- the transition state of the gas-phase oxidative addition MoCl4 + N2H4 → Mo(NH2)2Cl4, triplet path, step 2 of 2: ωB97X-D3(BJ) N-N distance (bond that the reaction breaks) 1.91 Å, N-N Mayer bond order (bond that the reaction breaks) 0.51, Mo-N distance (shorter bond that the reaction forms) 2.01 Å, Mo-N Mayer bond order (shorter bond that the reaction forms) 0.88, Mo-N distance (longer bond that the reaction forms) 2.19 Å, Mo-N Mayer bond order (longer bond that the reaction forms) 0.56